With r2SCAN+rVV10, we obtain for the reaction C4H12NOSi* + H2O → C4H13NOSi + OH* at a full inhibitor layer of bis(dimethylamino)dimethylsilane (bound by SiMe2(NMe2)2 + H* → SiC4H12N* + C2H7N; 1.7 per nm²) on amorphous HfO₂ film surface with an areal OH density of 6.7/nm² (1.19 nm² of surface per supercell) (remark: this method missed its lab check on layers' densities and losses; one patch of a glass that a learned potential made) an activation barrier (from the adsorbed state) of 0.54 eV, a transition-state energy (relative to the separated reactants) of -0.08 eV, a reaction energy (from the separated reactants to the adsorbed products) of -0.10 eV, a reaction energy (from the separated reactants to the separated products) of 0.99 eV and a desorption energy of the gaseous product of 1.09 eV.

Calculations on the reaction N-AlMe(OiPr)* + NH3 → N-Al(NH2)(OiPr)* + CH4 (co-reactant's ligand exchange; following N-H* + AlMe2(OiPr) → N-AlMe(OiPr)* + CH4; the grafted Al is bonded to one N and two NH2 of the surface) on beta-Si₃N₄ (0001) surface, 6.0 NH₂/nm² + 6.0 NH/nm² (slab model with a 1.50 nm² lateral cell) with rev-vdW-DF2//r2SCAN+rVV10 (remark: r2SCAN+rVV10 missed its lab check on barriers; a lower path may exist) yield an activation barrier (from the adsorbed state) of 1.11 eV, a transition-state energy (relative to the separated reactants) of 0.76 eV, a reverse barrier (from an intermediate) of 1.85 eV and an overall barrier (largest rise from any state to a later one, desorption included) of 1.11 eV.

Calculations on the etch step NF3(g) → F (on 1 Ti) + F (on 2 Ti) + NF (on 1 O), which frees NOF (NF3 breaking its N-F bond) on bare anatase TiO₂(101) (periodic surface cell, 1.16 nm² in area) with rev-vdW-DF2//r2SCAN+rVV10 (remark: not checked against measurements) yield an activation barrier (from the adsorbed state) of 0.53 eV, a transition-state energy (relative to the separated reactants) of 0.24 eV, a reverse barrier of 3.92 eV and an overall barrier (largest rise from any state to a later one) of 0.53 eV.

With rev-vdW-DF2//r2SCAN+rVV10, we obtain for the reaction O-SiMe3* + O → O-SiMe2(CH2)* + OH (hydrogen abstraction by a radical; following O-H* + SiMe3(NMe2) → O-SiMe3* + HNMe2; the grafted Si is bonded to one O of the surface) on α-cristobalite SiO₂(101) with 4.9 Q3 silanols (single Si-OH) per nm² (slab model with a 1.63 nm² lateral cell) (remark: not checked against measurements) an activation barrier (from the adsorbed state) of -0.03 eV and a transition-state energy (relative to the separated reactants) of -0.14 eV.

With ωB97M-V//r2SCAN+rVV10 with a CCSD(T) cluster correction, we obtain for the etch step (*Si)Si(OH)3 + HF(g) → *SiH + SiF(OH)3(g) (HF breaking the last Si-Si back bond; once the site has reacted with 2 H2O) on Si(111) terminated with one H per outermost Si atom (periodic surface cell, 1.15 nm² in area) (remark: r2SCAN+rVV10 missed its lab check on barriers) an activation barrier (from the adsorbed state) of 1.91 eV, a transition-state energy (relative to the separated reactants) of 1.44 eV and a reverse barrier (from the adsorbed products) of 3.65 eV.

Calculations on the reaction TiCl3* → TiCl2* + Cl* (further dissociation; following TiCl4 → TiCl3* + Cl*; the grafted Ti is bonded to three Ru of the surface) on bare Ru(0001) (1.01 nm² cell) with rev-vdW-DF2//r2SCAN+rVV10 (remark: not checked against measurements; a higher saddle may lie on the way; the saddle covers only a later part of the step) yield an activation barrier (from the start of the path) of 0.12 eV, a reverse barrier of 0.23 eV and an overall barrier (largest rise from any state to a later one) of 0.12 eV.

Calculations on the reaction NMe3 → C3H8N* + H* (by C-H scission; NMe3 = trimethylamine) on bare Mo(110) slab (1.12 nm² of surface per supercell) with r2SCAN+rVV10 (remark: this method missed its lab check on barriers) yield an activation barrier (from the adsorbed state) of 0.62 eV and a transition-state energy (relative to the separated reactants) of -0.73 eV.

With RPBE//r2SCAN+rVV10, we obtain for the etch step (*Ge)(*GeH)2GeF + H2O(g) → (*Ge)(*GeH)GeF(OH) + *GeH2 (H2O breaking the Ge-Ge chain bond) on Ge(110) with a single hydrogen atom chemisorbed on each first-layer germanium atom (simulation box with 1.36 nm² in-plane area) (remark: r2SCAN+rVV10 missed its lab check on barriers) an activation barrier (from the adsorbed state) of 2.28 eV, a transition-state energy (relative to the separated reactants) of 2.22 eV and a reverse barrier of 0.86 eV.